Q: What does DFT (PBEsol) give for MgWPd6 [P4/mmm, no. 123]?
A: The electronic density of states near the Fermi level (within about 0.4 eV) is 0.440 states/eV per atom.

Task: estimate the hybrid DFT (HSE06) result for the point defect V(Ta)^0 (site 2 of 2) in Ta2Nb4C3 [Cm, no. 8] (27-atom host supercell).
Answer: electronic density of states near the Fermi level (within about 0.4 eV) 0.340 states/eV per atom

Q: What does hybrid DFT (HSE06) give for Mo substituting for Co in PtCoO2 [R-3m] (1 in 7)?
A: The electronic density of states near the Fermi level (within about 0.4 eV) is 0.092 states/eV per atom, the spin polarisation in the vicinity of the Fermi level is 11.64 %, the total spin moment per cell is 2.923 μ_B and the maximum local spin moment is 1.771 μ_B.

Q: What does hybrid DFT (HSE06) give for the point defect Sb(Si) (site 4 of 5) in MoSi5C6 [P3m1, no. 156] (1/20 substitution)?
A: The electronic density of states near the Fermi level (within about 0.4 eV) is 0.138 states/eV per atom.